According to DFT (PBE), cesium niobate (Amm2, #38) has a lattice constant a of 3.653 Å, a lattice constant b of 7.209 Å, a cell length c of 7.332 Å, a density of 4.710 g/cm³, a mean distance to the closest neighbouring atom of 2.091 Å and a smallest separation between any niobium atom and another atom of 1.792 Å.
According to HSE06 hybrid DFT, CdZnAsI (R3m) (-3% biaxial strain in the (0001) plane) has a calculated E_gap of 0.39 eV.
At the DFT-LDA level, Cs2HgF4 (I4/mmm) shows a volume of 20.4 Å^3/atom.
According to DFT (PBEsol), thortveitite-type In2Ge2O7 (C2/m) (+1% uniaxial strain along [010]) has an average electron effective mass of 0.23 mₑ.
According to r2SCAN meta-GGA, a freestanding sheet of chromium oxybromide (remark: without LO-TO splitting) has a highest phonon wavenumber at q = 0 (without LO–TO splitting) of 609 1/cm.
According to DFT-LDA, zinc germanium nitride (P-6m2, #187) (keeping the ZnSiN₂ lattice) has a DOS(EF) of 0.247 states/eV per atom.
According to DFT (PBEsol), In₂B₂AlP₅ (R3m, #160) has a formation energy from the elements of 0.02 eV/atom.
At the r2SCAN meta-GGA level, orthorhombic lutetium chromite shows a net spin moment of 0.00 μB per atom.
According to DFT (PBEsol), Mn₄Fe₄CO (Pmmm, #47) has a net spin moment of 1.84 μB per atom.
According to DFT (PBE), TaNbV₃Mn (R3m, #160) (-1% (0001) biaxial strain) has a lattice strain Δd/d0 of the (0001) planes of 1.020 %.
According to DFT-LDA, a freestanding sheet of BiSbS₃ (in-plane uniaxial ε = +0.75%, ⊥ shortest lattice translation) has a strain-induced change in total energy of 0.353 meV per atom and a uniaxial stress (tension positive) of 0.572 N/m.
At the mBJ level, Na₂Li₂OI₂ (I4/mmm, #139) shows a calculated minimum direct band gap of 4.928 eV.